{"compound": "KAuPaTe4", "space_group": "P2_1/m", "method": "r2SCAN+rVV10", "field gradient Vzz (Au) [×10²¹ V/m²]": -18.5, "field gradient's asymmetry (Au)": 0.87}
{"compound": "Sc2FePt", "space_group": "P4/mmm", "method": "r2SCAN", "field gradient Vzz (Pt) [×10²¹ V/m²]": -14.8, "field gradient's asymmetry (Pt)": 0.00}
{"compound": "MnNiPt6", "space_group": "P4/mmm", "method": "r2SCAN", "field gradient Vzz (Mn) [×10²¹ V/m²]": -0.69, "field gradient's asymmetry (Mn)": 0.73, "quadrupole coupling size (Mn) [MHz]": 5.47, "highest NQR line (Mn) [MHz]": 1.52, "field gradient Vzz (Ni) [×10²¹ V/m²]": -7.99, "field gradient's asymmetry (Ni)": 0.05}
{"compound": "Sr6IrAu", "space_group": "C2/m", "method": "r2SCAN+rVV10", "field gradient Vzz (Ir) [×10²¹ V/m²]": -1.15, "field gradient's asymmetry (Ir)": 0.82, "quadrupole coupling size (Ir) [MHz]": 22.6, "highest NQR line (Ir) [MHz]": 12.5, "field gradient Vzz (Au) [×10²¹ V/m²]": -6.03, "field gradient's asymmetry (Au)": 0.24}
{"compound": "Cs4Au2O", "space_group": "C2/m", "method": "r2SCAN", "field gradient Vzz (Au) [×10²¹ V/m²]": 4.00, "field gradient's asymmetry (Au)": 0.12, "quadrupole coupling size (Au) [MHz]": 52.9, "highest NQR line (Au) [MHz]": 26.5}
{"compound": "Sr3Au2Sb2", "space_group": "C2/m", "method": "r2SCAN+rVV10", "field gradient Vzz (Au) [×10²¹ V/m²]": 38.0, "field gradient's asymmetry (Au)": 0.22, "quadrupole coupling size (Au) [MHz]": 503, "highest NQR line (Au) [MHz]": 253}
{"compound": "Ba2CuAu6Ge", "space_group": "R-3m", "method": "r2SCAN", "field gradient Vzz (Au) [×10²¹ V/m²]": -27.2, "field gradient's asymmetry (Au)": 0.21, "quadrupole coupling size (Au) [MHz]": 360, "highest NQR line (Au) [MHz]": 181}
{"compound": "Cm6IrCl11", "space_group": "C2/m", "method": "r2SCAN+rVV10", "field gradient Vzz (Ir) [×10²¹ V/m²]": 107, "field gradient's asymmetry (Ir)": 0.08, "quadrupole coupling size (Ir) [MHz]": 2102, "highest NQR line (Ir) [MHz]": 1052}
{"compound": "NiGeIrO6", "space_group": "P-31c", "method": "r2SCAN+U", "field gradient Vzz (Ir) [×10²¹ V/m²]": 7.59, "field gradient's asymmetry (Ir)": 0.08, "quadrupole coupling size (Ir) [MHz]": 150, "highest NQR line (Ir) [MHz]": 74.9}
{"compound": "Ba4Ir2O9", "space_group": "P-3m1", "method": "r2SCAN", "field gradient Vzz (Ir) [×10²¹ V/m²]": -6.02, "field gradient's asymmetry (Ir)": 0.00, "quadrupole coupling size (Ir) [MHz]": 119, "highest NQR line (Ir) [MHz]": 59.4}
{"compound": "Ba2SrZn", "space_group": "P4/mmm", "method": "r2SCAN", "field gradient Vzz (Ba) [×10²¹ V/m²]": 1.50, "quadrupole coupling size (Ba) [MHz]": 8.54, "highest NQR line (Ba) [MHz]": 4.27, "field gradient Vzz (Sr) [×10²¹ V/m²]": -2.39, "quadrupole coupling size (Sr) [MHz]": 17.6, "highest NQR line (Sr) [MHz]": 2.94}
{"compound": "RhPtSn2", "space_group": "Pmc21", "method": "r2SCAN", "field gradient Vzz (Pt) [×10²¹ V/m²]": -10.5, "field gradient's asymmetry (Pt)": 0.65}